DFT results

[Co(C3H2O4)(OH)(H2O)3] dissolved in water, octahedral, singlet, ligand bound by 2 carboxyl O; ligand, in any protonation state: malonate by B3LYP-D4/C-PCM with no outer waters → bond length from Co to the ligand's carboxyl O 1.869 Å, bond length from Co to hydroxide 1.845 Å, shortest bond length from Co to water 1.969 Å, longest bond length from Co to water 2.011 Å